HSE predicts that Ir replacing Ga (Ir_Ga) in zinc-blende gallium(III) arsenide (charge 0, spin 1, about Cs symmetry, nucleus: As with 1 Ir at 2.41 Å and 3 Ga at 2.46 to 2.47 Å, 2.41 Å from the atom with the most spin) (remark: the ground state is unsure) has an eQV_zz/h at the ⁷⁵As nucleus of -21.3 MHz, a ηQ of 0.39, an atomic spin population (Voronoi partitioning) of 0.158 electrons, a s-projected spin magnetization within the atom's PAW sphere of 0.010 electrons, a PAW-sphere p spin population of the atom of 0.055 electrons and an integrated d spin density inside the atomic PAW sphere of 0.005 electrons.